monolayer SnSiSeTe in the SnS structure (Si, Se above, Sn, Te below), uniform polarization reversal at fixed lattice, s is the path length over all atoms by r²SCAN+rVV10 (remark: not checked against measurements; the gap closes away from the polar form, so it's sensitive to the k-mesh) -> E_rel at s = 1.87 Å (reference: s = 0) 293.6 meV per 4-atom cell, E_rel at s = 2.13 Å (reference: s = 0) 90.2 meV per 4-atom cell, E_rel at s = 2.4 Å (reference: s = 0) 0.0 meV per 4-atom cell